Calculated properties

| compound | symmetry | functional | remark | result |
|---|---|---|---|---|
| Cd2LuSbO6 | C2/m | MACE-MPA-0 (machine-learned potential) | - | shear modulus (VRH average) 65.13 GPa; aggregate Young's modulus Y (VRH) 170.2 GPa; polycrystalline Poisson's ratio ν (Hill average) 0.307; longitudinal wave speed c_L in a polycrystal 5.449 km s⁻¹; aggregate shear-wave velocity V_S 2.878 km s⁻¹; Θ_D (elastic) 406.9 K |
| Ti6Ga2S | Fm-3m | r2SCAN meta-GGA | - | shear modulus (VRH average) 51.18 GPa; aggregate Young's modulus Y (VRH) 134.7 GPa; stiffness matrix element C11 170.8 GPa; stiffness matrix element C12 97.12 GPa; stiffness matrix element C44 63.76 GPa; polycrystalline Poisson's ratio ν (Hill average) 0.316 |
| Ba3La6CoNi2 | P-31m | MACE-MPA-0 (machine-learned potential) | - | shear modulus (VRH average) 3.84 GPa; aggregate Young's modulus Y (VRH) 10.74 GPa; stiffness matrix element C11 30.96 GPa; stiffness matrix element C12 16.29 GPa; stiffness matrix element C13 10.07 GPa; stiffness matrix element C33 28.12 GPa |
| Mg2PdGaO6 | R3 | SevenNet-l3i5 (machine-learned potential) | - | shear modulus (VRH average) 50.23 GPa; aggregate Young's modulus Y (VRH) 136.5 GPa; stiffness matrix element C11 242.1 GPa; stiffness matrix element C12 137.7 GPa; stiffness matrix element C13 118.6 GPa; stiffness matrix element C33 217.5 GPa |
| Cu2AlBS4 | Aem2 | SevenNet-0 (machine-learned potential) | - | shear modulus (VRH average) 31.80 GPa; aggregate Young's modulus Y (VRH) 85.04 GPa; frequency of the highest optical mode at Γ in the computed cell 658.6 cm-1; relative energy vs. I-4 ordering 30.30 meV atom⁻¹; polycrystalline Poisson's ratio ν (Hill average) 0.337; longitudinal wave speed c_L in a polycrystal 5.920 km s⁻¹ |
| NbCrP | P-62m | MACE-MPA-0 (machine-learned potential) | - | shear modulus (VRH average) 108.7 GPa; aggregate Young's modulus Y (VRH) 287.1 GPa; stiffness matrix element C11 414.7 GPa; stiffness matrix element C12 174.7 GPa; stiffness matrix element C13 225.2 GPa; stiffness matrix element C33 324.3 GPa |
| Na2O | P42/mnm | DFT-LDA | - | shear modulus (VRH average) 20.07 GPa; aggregate Young's modulus Y (VRH) 52.89 GPa; stiffness matrix element C11 54.01 GPa; stiffness matrix element C12 46.85 GPa; stiffness matrix element C13 33.99 GPa |
| Y4TiSb5 | I4/m | MACE-MPA-0 (machine-learned potential) | - | shear modulus (VRH average) 36.28 GPa; aggregate Young's modulus Y (VRH) 90.81 GPa; stiffness matrix element C11 134.0 GPa; stiffness matrix element C12 33.68 GPa; stiffness matrix element C13 17.77 GPa; stiffness matrix element C33 142.4 GPa |
| Rb2CaMgSb2 | I4mm | PET-MAD-S 1.6 (machine-learned potential) | - | shear modulus (VRH average) 12.57 GPa; aggregate Young's modulus Y (VRH) 31.31 GPa; frequency of the highest optical mode at Γ in the computed cell 253.1 cm-1; relative energy vs. P-4m2 ordering 6.332 meV atom⁻¹; polycrystalline Poisson's ratio ν (Hill average) 0.246; longitudinal wave speed c_L in a polycrystal 3.239 km s⁻¹ |
| HfCoIn5 | P4/mmm | PET-OMat-S (machine-learned potential) | - | shear modulus (VRH average) 29.14 GPa; aggregate Young's modulus Y (VRH) 77.61 GPa; stiffness matrix element C11 118.5 GPa; stiffness matrix element C12 40.31 GPa; stiffness matrix element C13 66.62 GPa; stiffness matrix element C33 109.5 GPa |
| K2Li2SrP2 | R-3m | MACE-MPA-0 (machine-learned potential) | - | shear modulus (VRH average) 9.25 GPa; aggregate Young's modulus Y (VRH) 23.43 GPa; stiffness matrix element C11 51.13 GPa; stiffness matrix element C12 11.42 GPa; stiffness matrix element C13 6.96 GPa; stiffness matrix element C33 17.98 GPa |
| SrCu2BiF8 | P-1 | SevenNet-l3i5 (machine-learned potential) | - | shear modulus (VRH average) 20.78 GPa; aggregate Young's modulus Y (VRH) 54.29 GPa; polycrystalline Poisson's ratio ν (Hill average) 0.306; longitudinal wave speed c_L in a polycrystal 3.736 km s⁻¹; aggregate shear-wave velocity V_S 1.973 km s⁻¹; Θ_D (elastic) 266.7 K |
| Sr2TiBiS6 | R-3 | MACE-MPA-0 (machine-learned potential) | - | shear modulus (VRH average) 10.61 GPa; aggregate Young's modulus Y (VRH) 29.87 GPa; stiffness matrix element C11 90.29 GPa; stiffness matrix element C12 61.09 GPa; stiffness matrix element C13 38.98 GPa; stiffness matrix element C33 56.50 GPa |
| Ti3Pd2NiGa2Al | Amm2 | SevenNet-0 (machine-learned potential) | doubtful: it relaxed to a cell whose proportions differ from the given one's by over 8% | shear modulus (VRH average) 27.45 GPa; aggregate Young's modulus Y (VRH) 77.19 GPa; polycrystalline Poisson's ratio ν (Hill average) 0.406; longitudinal wave speed c_L in a polycrystal 4.920 km s⁻¹; aggregate shear-wave velocity V_S 1.957 km s⁻¹; Θ_D (elastic) 267.8 K |
| Nb2Co3Ag2 | R3m | MACE-MPA-0 (machine-learned potential) | - | shear modulus (VRH average) 27.43 GPa; aggregate Young's modulus Y (VRH) 77.14 GPa; stiffness matrix element C11 208.0 GPa; stiffness matrix element C12 135.4 GPa; stiffness matrix element C13 86.49 GPa; stiffness matrix element C33 204.6 GPa |
| Sc2Si4O11 | P-1 | MACE-MPA-0+D3(BJ) (machine-learned potential) | - | shear modulus (VRH average) 33.03 GPa; aggregate Young's modulus Y (VRH) 86.56 GPa; polycrystalline Poisson's ratio ν (Hill average) 0.310 |